Cu(111) (clean surface), ordered monolayer of the phosphonic acid C12H11O3P (R-PO(OH)2 → RPO3H* + ½ H2, R = biphenyl-4-yl), 3.64 molecules per nm², 1 per cell
functional: rev-vdW-DF2
remark: this kind of calculation missed its lab check
film thickness from the topmost atom of the uncoated substrate to the topmost atom of the monolayer, ignoring hydrogen: 10.1 angstrom

bare Pt(111), ordered monolayer of the thiol C6H6S (R-SH → RS* + ½ H2, R = phenyl), 4.28 molecules per nm², 2 per cell
functional: rev-vdW-DF2
remark: this kind of calculation missed its lab check
film thickness from the topmost atom of the uncoated substrate to the topmost atom of the monolayer, ignoring hydrogen: 5.6 angstrom

adsorbate-free monoclinic WO3(001) surface, ordered monolayer of the alcohol C4H10O (R-OH → RO* + H*, R = butyl, H* on a surface anion), 3.69 molecules per nm², 2 per cell
functional: rev-vdW-DF2
remark: this kind of calculation missed its lab check; protons moved, so the layer isn't quite the equation's product
film thickness from the topmost atom of the uncoated substrate to the topmost atom of the monolayer, ignoring hydrogen: 3.4 angstrom

bare Cu2O(111), ordered monolayer of the phosphonic acid C7H9O3P (R-PO(OH)2 → RPO3H* + H*, R = benzyl, H* on a surface anion), 3.23 molecules per nm², 1 per cell
functional: rev-vdW-DF2
remark: this kind of calculation missed its lab check; a non-stoichiometric surface may be more stable; includes a rearrangement of the surface
film thickness from the topmost atom of the uncoated substrate to the topmost atom of the monolayer, ignoring hydrogen: 6.5 angstrom

pristine (101) face of TiO2 in the anatase structure, ordered monolayer of the carboxylic acid C12H24O2 (R-COOH → RCOO* + H*, R = undecyl, H* on a surface anion), 5.17 molecules per nm², 2 per cell
functional: rev-vdW-DF2
remark: this kind of calculation missed its lab check
film thickness from the topmost atom of the uncoated substrate to the topmost atom of the monolayer, ignoring hydrogen: 14.1 angstrom

bare α-Al2O3(0001) slab, ordered monolayer of the phosphonic acid C12H27O3P (R-PO(OH)2 → RPO3H* + H*, R = dodecyl, H* on a surface anion), 5.11 molecules per nm², 1 per cell
functional: rev-vdW-DF2
remark: this kind of calculation missed its lab check; protons moved, so the layer isn't quite the equation's product; includes a rearrangement of the surface
film thickness from the topmost atom of the uncoated substrate to the topmost atom of the monolayer, ignoring hydrogen: 16.0 angstrom

W(110) (clean surface), ordered monolayer of the phosphonic acid C11H25O3P (R-PO(OH)2 → RPO3H* + ½ H2, R = undecyl), 4.04 molecules per nm², 2 per cell
functional: rev-vdW-DF2
remark: this kind of calculation missed its lab check
film thickness from the topmost atom of the uncoated substrate to the topmost atom of the monolayer, ignoring hydrogen: 13.7 angstrom

α-quartz SiO2(0001) with a surface concentration of geminal silanols of 9.7 × 10¹⁴ cm⁻², ordered monolayer of the silanetriol C10H7F17O3Si (O-H* + R-Si(OH)3 → O-Si(OH)2R* + H2O, R = 1H,1H,2H,2H-perfluorodecyl), 3.25 molecules per nm², 2 per cell
functional: rev-vdW-DF2
remark: this kind of calculation missed its lab check; the silanes aren't cross-linked
film thickness from the topmost atom of the uncoated substrate to the topmost atom of the monolayer, ignoring hydrogen: 13.0 angstrom

adsorbate-free monoclinic HfO2(-111) surface, ordered monolayer of the phosphonic acid C6H7O3P (R-PO(OH)2 → RPO3H* + H*, R = phenyl, H* on a surface anion), 4.58 molecules per nm², 2 per cell
functional: rev-vdW-DF2
remark: this kind of calculation missed its lab check; a proton has passed between the heads, so the equation gives their average form
film thickness from the topmost atom of the uncoated substrate to the topmost atom of the monolayer, ignoring hydrogen: 6.1 angstrom

Ru(0001) (clean surface), ordered monolayer of the sulfonic acid C12H26O3S (R-SO3H → RSO3* + ½ H2, R = dodecyl), 4.54 molecules per nm², 2 per cell
functional: rev-vdW-DF2
remark: this kind of calculation missed its lab check
film thickness from the topmost atom of the uncoated substrate to the topmost atom of the monolayer, ignoring hydrogen: 14.9 angstrom

Mo(110) (clean surface), ordered monolayer of the phosphonic acid C4H11O3P (R-PO(OH)2 → RPO3* + H2, R = butyl), 3.58 molecules per nm², 1 per cell
functional: rev-vdW-DF2
remark: this kind of calculation missed its lab check
film thickness from the topmost atom of the uncoated substrate to the topmost atom of the monolayer, ignoring hydrogen: 6.4 angstrom

Si(111) with a full monolayer of atomic H in atop positions, ordered monolayer of the alkyne C12H5F17 (Si-H* + R-C≡CH → Si-CH=CHR*, R = 1H,1H,2H,2H-perfluorodecyl), 2.23 molecules per nm², 2 per cell
functional: rev-vdW-DF2
remark: this kind of calculation missed its lab check
film thickness from the topmost atom of the uncoated substrate to the topmost atom of the monolayer, ignoring hydrogen: 11.8 angstrom

pristine TiN(100), ordered monolayer of the phosphonic acid C2H7O3P (R-PO(OH)2 → RPO3H* + ½ H2, R = ethyl), 4.48 molecules per nm², 2 per cell
functional: rev-vdW-DF2
remark: this kind of calculation missed its lab check
film thickness from the topmost atom of the uncoated substrate to the topmost atom of the monolayer, ignoring hydrogen: 5.3 angstrom

pristine AlN(10-10), ordered monolayer of the thiol C18H38S (R-SH → RS* + H*, R = octadecyl, H* on a surface anion), 3.24 molecules per nm², 1 per cell
functional: rev-vdW-DF2
remark: this kind of calculation missed its lab check
film thickness from the topmost atom of the uncoated substrate to the topmost atom of the monolayer, ignoring hydrogen: 16.0 angstrom

Co(0001) (clean surface), ordered monolayer of the alcohol C8H18O (R-OH → RO* + ½ H2, R = octyl), 5.44 molecules per nm², 2 per cell
functional: rev-vdW-DF2
remark: this kind of calculation missed its lab check
film thickness from the topmost atom of the uncoated substrate to the topmost atom of the monolayer, ignoring hydrogen: 10.9 angstrom

bare Ag(111), ordered monolayer of the thiol C10H5F17S (R-SH → RS* + ½ H2, R = 1H,1H,2H,2H-perfluorodecyl), 3.47 molecules per nm², 1 per cell
functional: rev-vdW-DF2
remark: this kind of calculation missed its lab check; without the metal adatoms that real thiolates bind
film thickness from the topmost atom of the uncoated substrate to the topmost atom of the monolayer, ignoring hydrogen: 13.8 angstrom

Au(111) (clean surface), ordered monolayer of the thiol C11H25NS (R-SH → RS* + ½ H2, R = 11-aminoundecyl), 4.58 molecules per nm², 1 per cell
functional: rev-vdW-DF2
remark: this kind of calculation missed its lab check; without the metal adatoms that real thiolates bind; without the herringbone reconstruction
film thickness from the topmost atom of the uncoated substrate to the topmost atom of the monolayer, ignoring hydrogen: 14.1 angstrom

(0001) face of beta-Si3N4 covered with 6.0 OH and 6.0 NH per nm², ordered monolayer of the silanetriol C10H7F17O3Si (O-H* + R-Si(OH)3 → O-Si(OH)2R* + H2O, R = 1H,1H,2H,2H-perfluorodecyl), 2 molecules per nm², 1 per cell
functional: rev-vdW-DF2
remark: this kind of calculation missed its lab check; the silanes aren't cross-linked
film thickness from the topmost atom of the uncoated substrate to the topmost atom of the monolayer, ignoring hydrogen: 9.4 angstrom